DFT results

Fe2Ga [P6222]
functional: DFT-r2SCAN
elastic shear modulus: 51 GPa
Young's modulus (Y): 137 GPa

Co3Ni2Pt [C2]
functional: DFT-r2SCAN
elastic shear modulus: 92 GPa
Young's modulus (Y): 243 GPa

Al2HfMgN4 [R-3m]
functional: DFT-r2SCAN
elastic shear modulus: 116 GPa
Young's modulus (Y): 291 GPa

BrC4NSc4Ti2 [P-3m1]
functional: DFT-r2SCAN
elastic shear modulus: 104 GPa
Young's modulus (Y): 255 GPa

VFe5CoPd [P4/mmm]
functional: DFT-r2SCAN
elastic shear modulus: 79 GPa
Young's modulus (Y): 204 GPa

Ir3MgO6 [P21]
functional: DFT-r2SCAN
elastic shear modulus: 100 GPa
Young's modulus (Y): 262 GPa

Br2ClCsHg [P4/mmm]
functional: r2SCAN+rVV10
elastic shear modulus: 13 GPa
Young's modulus (Y): 34 GPa

Ac2O2S [P-3m1]
functional: r2SCAN+rVV10
elastic shear modulus: 49 GPa
Young's modulus (Y): 125 GPa

Be7CuS16TlZn7 [Cm]
functional: DFT-r2SCAN
elastic shear modulus: 42 GPa
Young's modulus (Y): 108 GPa

Mg7Ge9O24 [P1]
functional: DFT-r2SCAN
elastic shear modulus: 52 GPa
Young's modulus (Y): 133 GPa

B4Mg5N8Na2 [C222]
functional: DFT-r2SCAN
elastic shear modulus: 19 GPa
Young's modulus (Y): 51 GPa

Cu3LaO4 [Pm-3n]
functional: DFT-PBEsol
elastic shear modulus: 53 GPa
Young's modulus (Y): 144 GPa

FeSbS [P21/c]
functional: r2SCAN+rVV10
elastic shear modulus: 108 GPa
Young's modulus (Y): 255 GPa

NaZr3N4 [R-3m]
functional: DFT-r2SCAN
elastic shear modulus: 103 GPa
Young's modulus (Y): 253 GPa

Nb6O [Pmma]
functional: DFT-r2SCAN
elastic shear modulus: 52 GPa
Young's modulus (Y): 142 GPa

CaYCrNbO6 [Pc]
functional: DFT-r2SCAN
elastic shear modulus: 87 GPa
Young's modulus (Y): 226 GPa